DFT results

CaYPd₄Al₂ (112̄0) surface (P6̄m2, no. 187), 4.3 Å slab | r2SCAN meta-GGA | work function 3.67 eV